DFT results

Q: What does OFR2 give for neutral hydrogen at an interstitial site in AgAl$_{5}$ [P4/mmm] (24-atom host supercell) (remark: doubtful)?
A: The density of states N(E) averaged over approximately E$_{F}$ ± 0.4 eV is 0.337 states/eV per atom.

Task: estimate the MACE-MPA-0 (machine-learned potential) result for BaAg$_{2}$Al$_{2}$ [I4/mmm].
Answer: C$_{44}$ 26.35 GPa, polycrystalline Poisson's ratio ν (Hill average) 0.298, longitudinal wave speed c$_{L}$ in a polycrystal 3.323 km/s, transverse acoustic velocity v$_{T}$ in polycrystalline form 1.782 km/s and Debye temperature derived from elastic moduli 204.9 K

Task: estimate the r2SCAN meta-GGA result for Cs$_{2}$CdSnTe$_{4}$ [I-42m].
Answer: reciprocal of the direction-averaged inverse hole effective mass 0.582 mₑ

Task: estimate the HLE16 result for the (010) surface of Pb3CdSSe3 [Cm] (8.4 Å film).
Answer: ionization energy 5.90 eV